Simulation summary

a parallel bilayer of BN midway between Ab Bc and Ab Ca stacking, under a vertical pressure of 2 GPa, sites lettered from the bottom, anions in capitals | rev-vdW-DF2 (remark: not checked against measurements; sensitive to the choice of valence shells) | energy (enthalpy) relative to Ab Bc stacking 6.67 meV per unit cell | interlayer distance between facing atomic planes 3.165 Å